crystal  space group  functional  field gradient Vzz (La) [×10²¹ V/m²]  field gradient's asymmetry (La)  quadrupole coupling size (La) [MHz]  highest NQR line (La) [MHz]
LaNi2Au  Pmma  r²SCAN  -3.59  0.78  17.9  3.59